- Ca₂YGa₆, (101̄0)-cut slab, ~13 Å slab cut parallel to {11-20} of the hexagonal parent structure, with Sc occupying the outermost Ca sites: DFT-PBEsol electron work function 4.51 eV
- (0001) Ni3Sn-type La₃Al surface, 10.7 Å thin film: DFT (r2SCAN) electron work function 3.21 eV
- Ti3TaSn2 (P-3m1), (10-10) surface, 8.1 Å film: EV93 electron work function 3.76 eV
- (112̄0) Zr₄Sn₂CN surface (P3̄m1), 5.0 Å thin film: DFT-PBEsol electron work function 3.28 eV